DFT results

formula  symmetry  system  method  remark  result
HgMg₄S₅  I4̄m2, #119  -  AM05  -  formation energy -1.08 eV/atom
Au₃Al  P4/mmm, #123  -  HSE06  -  calculated band gap Eg 0.00 eV
SrCaNBr  R3̄m, #166  -  HSE06  -  formation energy -1.41 eV/atom
titanium dioxide-II  -  uniaxial strain ε = +1.2% along [010]  Buckingham (force field)  -  total energy per atom referenced to zero strain 0.984 meV per atom; uniaxial stress σ (positive in tension) 2.637 GPa
MgY₃C  Pm3̄m, #221  -  SCAN+rVV10  -  formation energy -0.32 eV/atom
Fe₂AlB₂  Cmmm, #65  -  PBEsol  -  min. optical phonon freq. at Γ (imag. as negative) 210.6 cm⁻¹
GeSiC₂  R3m, #160  -  r2SCAN+rVV10  -  calculated band gap Eg 0.52 eV
CoNi₂Ag  R3̄m, #166  -  r2SCAN  -  V/N 12.4 Å³/atom
GdTeF  P4/nmm, #129  -  PBEsol  -  calculated density 8.222 g/cm3; mean nearest-neighbor separation 2.707 Å; lattice parameter along the a axis 4.053 Å; length of lattice vector c 7.471 Å; average Te-site bond length (13 nearest neighbors) 3.342 Å
GaAl₃BAs₅  R3m, #160  under biaxial strain of -2.25% in the (0001) plane  PBEsol  -  V/N 20.3 Å³/atom
TaW₄  R3̄m, #166  under biaxial strain of +1% in the (112̄0) plane  PET-OMAD-S (machine-learned potential)  without LO-TO splitting  highest phonon wavenumber at q = 0 (without LO–TO splitting) 190 cm⁻¹
RuPt₂Al₄  R3̄m, #166  uniaxial strain ε = +2% along [0001]  PET-OMAD-S (machine-learned potential)  -  V/N 15.1 Å³/atom